r2SCAN meta-GGA gives Ti2PtGa (P4/mmm) a colour CIELAB (L*) of 78, a colour CIELAB (a*) of -2, a colour CIELAB (b*) of 4 and a colour CIELAB (C*) of 4.